Simulation summary

r2SCAN+U gives Ac2MoSbO8 (P-1) a m*_DOS (electrons) of 6.5 m_0, a 300 K effective density of conduction-band states NC of 4.2e+20 per cm³, an E(next same-spin CB) − E(lowest CB) of 0.07 eV, a mh* of 9.0 m_0, a hole DOS mass mdh of 10 m_0 and a valence band effective density of states Nv at 300 K of 8.5e+20 per cm³.
r2SCAN+rVV10 gives SrAg2SnSe3S (P1) a dNN(Sn–S) of 2.41 angstrom, a dNN(Ag–S) of 2.50 angstrom, a dNN(Sn–Se) of 2.53 angstrom, a dNN(Ag–Se) of 2.57 angstrom and a dNN(Sr–Se) of 3.25 angstrom.